- MnP-type PtSi, (100) surface plane, 11.1 Å film: DFT (PBEsol) avg. NN distance rNN 2.392 Å, slab thickness between the outermost nuclei 10.13 Å, smallest interatomic separation 2.345 Å
- GaBN2 (P3m1, no. 156), neutral N monovacancy (V_N) (next to 3 B and 1 Ga), 36-atom cell, from the pure elements: DFT-LDA (remark: doubtful: it includes the strain energy of another functional's geometry) E_f 4.5 eV